We ran DFT (r2SCAN) on the (110) surface of Fe3CoPt4 (space group P4/mmm) (3.8 Å film) and found that its D(E) averaged from about 0.2 eV below to about 0.2 eV above E_F is 0.728 states/eV per atom, its spin polarisation near the Fermi level is -69.01 % and its highest spin magnetic moment among all atomic sites is 3.511 Bohr magnetons.

We ran hybrid DFT (HSE06) on the (1 0 0) surface of As4Mg2SiSn (space group I-4, No. 82) (6.0 Å slab) and found that its surface formation energy is 0.63 J m⁻².

We ran r2SCAN+rVV10 on an oxygen atom occupying a fluorine lattice site (OF) (site 4 of 6) in BCrF6In (space group P1, No. 1) (x_O = 8.33%) (remark: doubtful) and found that its calculated widest band gap in the vicinity of the Fermi level is 1.024 eV.

When MgPb2S3 (space group Immm) is calculated with MS1, the calculated band gap E_g is 0.92 eV.